With PBE0-D3(BJ)//ωB97X-D3(BJ), we obtain for the gas-phase dissociation Hf(NMe2)(OH)2 → Hf(NMe2)(OH) + OH (remark: not checked against measurements) a bond dissociation energy (BDE) at 0 K of 5.49 eV. Calculations on the ZrH₂ + F channel of gas-phase ZrH₂F dissociation with B2GP-PLYP-D3(BJ)//ωB97X-D3(BJ) (remark: not checked against measurements) yield a bond dissociation energy (BDE) at 0 K of 6.94 eV. Calculations on the gas-phase dissociation VO(OiPr)2 → V(OiPr)2 + O with ωB97M-V//ωB97X-D3(BJ) (remark: not checked against measurements) yield a bond dissociation energy (BDE) at 0 K of 5.79 eV. Calculations on the SeOF + O channel of gas-phase SeO₂F dissociation with B2GP-PLYP-D3(BJ)//ωB97X-D3(BJ) (remark: not checked against measurements) yield a bond dissociation energy (BDE) at 0 K of 2.39 eV. With B2GP-PLYP-D3(BJ)//ωB97X-D3(BJ), we obtain for the SiF + O channel of gas-phase SiOF dissociation (remark: not checked against measurements) a bond dissociation energy (BDE) at 0 K of 5.65 eV. Calculations on the gas-phase dissociation GaF3(NCMe) → GaF2(NCMe) + F (NCMe: acetonitrile) with ωB97M-V//ωB97X-D3(BJ) (remark: not checked against measurements) yield a bond dissociation energy (BDE) at 0 K of 5.59 eV. Calculations on the SiCl₂I + Br channel of gas-phase SiCl₂BrI dissociation with r2SCAN-D4//ωB97X-D3(BJ) (remark: not checked against measurements) yield a bond dissociation energy (BDE) at 0 K of 3.69 eV. Calculations on the gas-phase dissociation ReI → Re + I with ωB97M-V//ωB97X-D3(BJ) (remark: not checked against measurements; includes a large, rough spin-orbit shift; a ground state's spin is unsure) yield a bond dissociation energy (BDE) at 0 K of 1.70 eV. Calculations on the gas-phase dissociation SeCl3 → SeCl2 + Cl with r2SCAN-D4//ωB97X-D3(BJ) (remark: not checked against measurements) yield a bond dissociation energy (BDE) at 0 K of 1.48 eV. Calculations on the gas-phase dissociation TiCl4(OMe2) → TiCl3(OMe2) + Cl with ωB97M-V//ωB97X-D3(BJ) (remark: not checked against measurements) yield a bond dissociation energy (BDE) at 0 K of 2.83 eV. With r2SCAN-D4//ωB97X-D3(BJ), we obtain for the gas-phase dissociation Mo(tBu)F5 → MoF5 + tBu (remark: not checked against measurements) a bond dissociation energy (BDE) at 0 K of 1.10 eV. Calculations on the gas-phase dissociation MoCp2Me → MoCp2 + CH3 with r2SCAN-D4//ωB97X-D3(BJ) (remark: not checked against measurements) yield a bond dissociation energy (BDE) at 0 K of 1.67 eV.